SrYB2O6 (R-3) / HSE06 / K0 88 GPa
HfTi3C2N2 (P4/mmm) / GFN1-xTB (tight binding) / K0 225 GPa
In2O3 (indium oxide) (P63/mmc) / LC-ωPBE+SOC / calculated smallest valence-to-conduction band gap at the same k-point 8.159 eV; vs measured: In2O3 (bixbyite, Ia-3): band gap 2.9 eV
wolframite-type magnesium molybdate / MS1 (remark: doubtful) / orientationally averaged effective hole mass (harmonic average) 2.889 mₑ
Sc2TiRuAl2 (I4mm) / PBEsol / mean atomic volume 16.8 Å3/atom
Pt2AgAu (P2/m) / HSE06 / DOS within ~0.2 eV of EF 0.341 states/eV per atom / average Fermi velocity 8.638 10⁵ m/s
Ga2GeTe (I-42d) / r2SCAN (remark: without LO-TO splitting) / top zone-centre optical mode 292 cm⁻¹
BiInS3 (P21/m), -0.8% biaxial strain in the (010) plane / PET-OMat-S (machine-learned potential) / mean atomic volume 26.2 Å3/atom
Ti6LiZn2Sn3 (C2/m) / PBEsol / mean atomic volume 16.7 Å3/atom
Ga4NP2Sb (P-4m2) / SevenNet-l3i5 (machine-learned potential) / K0 74 GPa
BaSnF6 (barium hexafluorostannate) (Fm-3m), +1.6% biaxial strain in the (001) plane, other dimensions held / r2SCAN / E_strain 4.213 meV/atom / mean in-plane stress σ∥ (positive = tensile) 1.675 GPa
PdPt2Bi2 (R-3m) / r2SCAN / density ρ 14.21 g/cc / mean NN distance 2.758 Å / unit cell dimension a 4.199 Å / cell length c 21.00 Å / average Bi-site bond length (6 nearest neighbors) 2.812 Å